Calculated properties

Ca₃V₂O₈ (calcium orthovanadate) (No. 12) by r2SCAN+rVV10 -> E_form -3.12 eV per atom [measured: Ca3V2O8 (R3c): formation enthalpy -3777.9 kJ/mol (298 K)]
Rb₃As₉P₂ (No. 60) by r2SCAN+rVV10 -> E_form -0.34 eV per atom
LaSbSiO₆ (No. 11) by DFT-HSE06 -> E_form -2.50 eV per atom
AcPb₃ (No. 166) by DFT-r2SCAN -> E_form -0.49 eV per atom
YMgIn3SnN6 (P3) by DFT-r2SCAN -> E_form -0.49 eV per atom
BaGeSi (No. 156) by DFT-r2SCAN -> E_form -0.46 eV per atom
Heusler Ru2TaAl (Fm-3m) by DFT-r2SCAN -> E_form -0.83 eV per atom
Cs₂Te₂S (No. 62) by r2SCAN+rVV10 -> E_form -0.96 eV per atom
CdAsP (No. 24) by r2SCAN+rVV10 -> E_form -0.13 eV per atom
Li₂MgAg (No. 225) by DFT-r2SCAN -> E_form -0.11 eV per atom
Tl3In3Se2S4 (C2/m) by DFT-r2SCAN -> E_form -0.68 eV per atom
Cs₄Cu₆O₅ (No. 176) by r2SCAN+U -> E_form -1.00 eV per atom
GaNbO₄ (gallium niobate) (No. 109) by DFT-PBEsol -> E_form -2.34 eV per atom
NbSiO3N (Ima2) by DFT-HSE06 -> E_form -2.23 eV per atom
Rb₂KCd₇TlIn₃Sb₁₃ (No. 8) by r2SCAN+rVV10 -> E_form -0.24 eV per atom
Hf₃ON₃ (No. 217) by r2SCANh -> E_form -2.22 eV per atom
Ga16W2O24Se3S (Pm) by HSE06+D3 -> E_form -1.81 eV per atom
Ti₂Nb₂Te (No. 129) by r2SCAN+rVV10 -> E_form -0.28 eV per atom
Zr₄NbGe₂Si (No. 140) by DFT-PBEsol -> E_form -0.80 eV per atom
B2 CuBe by DFT-PBEsol -> E_form -0.13 eV per atom
Na₄Li₁₂In₄GeTe₁₂ (No. 197) by DFT-HSE06 -> E_form -0.85 eV per atom
CaMn₄O₅ (No. 166) by r2SCAN+U -> E_form -2.22 eV per atom
Zn₄MoO₅ (No. 131) by r2SCAN+U -> E_form -1.63 eV per atom
NF₃ (nitrogen(III) fluoride) (No. 203) by rev-vdW-DF2 -> E_form -0.52 eV per atom